Task: estimate the revPBE+D3(BJ) result for Al5P4Sb [Imm2].
Answer: calculated band gap 0.63 eV

Q: What does MACE-MPA-0 (machine-learned potential) give for ZrMoN2 [P-3m1]?
A: The elastic constant C44 is 124.0 GPa.

Task: estimate the DFT (PBEsol) result for YLuScAlO6 [R3] (fixed LuInScAlO6 cell).
Answer: calculated band gap 4.43 eV

Q: What does EAM (force field) give for W3Ag [P2/m] (uniaxial strain ε = -3% along [010])?
A: The volume is 16.5 Å³/atom.

Task: estimate the HSE06@PBE result for MgCdSn2As4 [I-4].
Answer: calculated band gap 0.69 eV

Q: What does DFT (PBEsol) give for La2NiTiO6 [Fm-3m] (remark: not the ground state)?
A: The volume is 11.6 Å³/atom.

Task: estimate the DFT (PBE) result for ZrTa2TiSi4 [Pmm2].
Answer: volume 16.2 Å³/atom

Q: What does r2SCAN meta-GGA give for CaC2-type lutetium dicarbide?
A: The volume is 12.8 Å³/atom.

Q: What does DFT-LDA give for NiZnSn2 [P-3m1]?
A: The formation energy is -0.11 eV/atom.

Task: estimate the WC result for 8H-silicon carbide [P63mc] (biaxially strained by +0.8% in the (10-10) plane).
Answer: calculated band gap 1.57 eV
In experiments on unstrained SiC (8H, P63mc), the band gap is 2.86 eV (indirect, exciton gap).

Q: What does MACE-MPA-0 (machine-learned potential) give for PbTi2NbO6 [P4/mmm] (remark: without LO-TO splitting)?
A: The highest zone-center phonon is 765 cm-1.

Task: estimate the PBE+D3(BJ) result for SnPtS2Se2 [Pm] (biaxially strained by +4.5% in the (001) plane).
Answer: volume 21.5 Å³/atom

Q: What does DFT (PBE) give for HfGe3O8 [P-4m2] (at 12 GPa)?
A: The volume is 11.0 Å³/atom.

Task: estimate the DFT (PBEsol) result for InGaPAs [P-4m2] (biaxially strained by +1.5% in the (001) plane).
Answer: calculated smallest direct gap 0.312 eV

Task: estimate the rSCAN result for WNi [P4/mmm] (+1.6% equibiaxial strain in (001), other strain components zero).
Answer: calculated band gap 0.00 eV

Task: estimate the r2SCAN meta-GGA result for titanium orthosilicate [P-6m2] (remark: doubtful: it includes the strain energy of another functional's geometry).
Answer: formation energy -3.12 eV/atom